First-principles data

| Formula | Symmetry | Method | E<sub>form</sub> [eV atom⁻¹] |
|---|---|---|---|
| Ga<sub>2</sub>Sc<sub>2</sub>YN<sub>5</sub> | R3m, #160 | MACE-MPA-0 (machine-learned potential) | -1.07 |
| SnZnAgMg | F-43m, #216 | revPBE+D3(BJ) | -0.01 |